Computed values

| Crystal | Symmetry | Functional | Volume [Å³/atom] |
|---|---|---|---|
| SrSnF6 | R-3m | HSE06 | 14.1 |
| Hf2ZrS4Te2 | C2/m | r2SCAN+D3(BJ) | 26.0 |
| Cd$_{3}$MgSeTe$_{3}$ | Cm | PET-MAD-S 1.6+D3(BJ) (machine-learned potential) | 32.6 |
| N$_{3}$Na | R$\bar{3}$m | r2SCAN+rVV10 | 14.0 |